DFT (r2SCAN) run on F interstitial at the coincidence-lattice interface between Al3Sc(111) and N-terminated wurtzite AlN(000-1), one solute atom per 1.16 nm², with AlN strained 3.2% and 3.2% to fit a 4:13 surface-cell match at 13.9° rotation (remark: this method missed its lab check; an idealized interface, with no sites tried inside the AlN; the conductor would break within itself first; the fracture surfaces are metastable; includes a transfer of charge that parted faces wouldn't have) finished: free-surface minus interface segregation energy per solute atom (Rice-Wang, negative = embrittling), with the solute on the AlN fracture surface = 1.64 eV, solute-induced change in the work of separation per unit area, with the solute left on the AlN fracture surface = 0.23 J m-2
LAK on r2SCAN geometries run on amorphous In-Ga-O with In:Ga = 3:1, In atom (neighbours O at 2.07, 2.11, 2.16 and 2.20 Å; H at 1.79 Å; nearest metal In at 3.36 Å; 1.79 Å from the defect) at interstitial H (charge -1; as H on metal; nearest metals In at 1.8 Å, In at 1.9 Å, In at 3.0 Å, In at 3.1 Å and In at 3.1 Å) (remark: such values missed their lab check, which had only other elements; a learned potential made the glass; usually not the lowest form at this charge) finished: ¹¹⁵In C_Q = -132 MHz, quadrupolar asymmetry = 0.68